Relaxed structures from a DFT study of the reaction Ti(N(CH3)2)2Cl2* → Ti(N(CH3)2)Cl2* + N(CH3)2* on Si-terminated C54-TiSi2(111) precovered with 7.3 CH3 per nm²

They can include metastable forms and reference structures, such as a clean host or a free molecule. Learned potentials proposed many of the starting structures, and made any amorphous part.

A slab (C10H30Si48Ti24), relaxed in rev-vdW-DF2 with the first 30 atoms held:
112
Lattice="11.8869 0 0 -3.2621 11.4608 0 0 0 27.5" pbc="T T F"
Si 0.07 2.651 6
Si 6.014 2.651 6
Si 2.945 6.471 6
Si 8.889 6.471 6
Si -0.123 10.292 6
Si 5.82 10.292 6
Si 3.042 1.896 6.934
Si 8.986 1.896 6.934
Si -0.026 5.716 6.934
Si 5.917 5.716 6.934
Si 2.849 9.536 6.934
Si 8.792 9.536 6.934
Ti 5.072 0.384 7.256
Ti 11.016 0.384 7.256
Ti 2.004 4.204 7.256
Ti 7.947 4.204 7.256
Ti -1.065 8.024 7.256
Ti 4.879 8.024 7.256
Ti -0.968 3.448 8.19
Ti 4.975 3.448 8.19
Ti 1.907 7.269 8.19
Ti 7.85 7.269 8.19
Ti -1.162 11.089 8.19
Ti 4.782 11.089 8.19
Si 1.062 1.936 8.512
Si 7.005 1.936 8.512
Si 3.937 5.757 8.512
Si 9.88 5.757 8.512
Si 0.868 9.577 8.512
Si 6.812 9.577 8.512
Si 3.798 8.851 9.438
Si 4.006 1.215 9.452
Si 9.925 1.239 9.464
Si 0.897 5.018 9.465
Si 6.899 5.009 9.452
Si -2.15 8.812 9.471
Si 2.909 3.444 9.7
Si 5.783 7.255 9.664
Si 2.731 11.088 9.723
Si 8.649 11.078 9.697
Si 8.901 3.477 9.813
Si -0.148 7.252 9.764
Si 2.798 6.451 10.426
Si -0.036 2.651 10.526
Si 5.698 10.373 10.496
Si 5.932 2.717 10.589
Si -0.197 10.37 10.552
Si 8.784 6.499 10.815
Ti 4.855 4.988 10.994
Ti 7.691 8.819 11.035
Ti 1.997 1.2 11.088
Ti 1.797 8.75 11.135
Ti 7.943 1.191 11.159
Ti -0.999 4.953 11.308
Ti 4.805 8.103 11.811
Ti 4.932 0.421 11.896
Ti 10.907 0.44 11.871
Ti 1.9 4.289 11.858
Ti -1.192 8.06 11.904
Ti 7.769 4.195 11.987
Si 6.684 6.491 12.22
Si 3.608 10.343 12.203
Si 3.873 2.734 12.302
Si -2.291 10.365 12.281
Si 3.082 6.541 12.678
Si 5.948 10.226 12.826
Si 0.642 6.417 12.907
Si 0.184 9.94 12.881
Si 9.499 2.373 12.97
Si 0.059 2.732 12.961
Si 6.281 2.339 13.101
Si 9.882 5.768 13.493
H 8.355 7.88 13.829
H -1.841 8.416 13.837
H 4.715 0.447 14.047
C 3.358 3.602 13.979
H 2.431 4.226 13.982
H 7.342 4.623 14.042
C 6.869 5.648 13.979
C -2.911 10.939 14.047
H 11.386 0.199 14.058
C 9.37 7.549 14.075
H 4.156 4.269 14.332
H 5.833 5.489 14.311
C 0.786 11.045 14.32
H 8.621 10.065 14.613
H -2.106 11.441 14.596
H 8.414 1.053 14.732
H 3.174 2.822 14.729
H 7.38 6.265 14.729
C 9.209 1.808 14.805
C 0.536 2.667 14.848
C 0.813 6.833 14.809
H 3.205 0.021 14.874
H 1.683 7.498 14.922
H 1.405 2.01 14.972
C 6.143 2.295 15.04
H 1.392 10.419 14.994
H 10.08 1.289 15.226
H 0.804 3.663 15.222
H -0.059 7.359 15.223
H 9.464 7.514 15.173
H 5.098 2.426 15.346
H 10.507 4.054 15.29
C 10.046 5.04 15.255
H 6.481 1.321 15.422
H 0.996 5.931 15.414
H -0.271 2.268 15.471
H 8.894 2.585 15.512
H 6.741 3.078 15.526
H 9.028 4.956 15.673
H -1.28 5.721 15.91
